Within DFT (LDA), Al2AsSb (Pmn2_1) is found to have a polycrystalline longitudinal elastic wave velocity vl of 5.240 km s⁻¹, a transverse elastic wave velocity in the polycrystal of 2.991 km s⁻¹ and a Debye temperature ΘD from the average sound velocity of 337.5 K.